Simulation summary

Calculations on GaAl2As3 in P3m1 (+2.4% biaxial strain in the (0001) plane) with PBEsol yield a lattice constant a of 4.119 Å, a lattice constant c of 9.724 Å, a density of 4.050 g/cm³, a mean distance to the nearest neighbour of 2.466 Å, a shortest distance from Al to its first shell of neighbours of 2.461 Å and a longest distance from Al to its first shell of neighbours of 2.500 Å.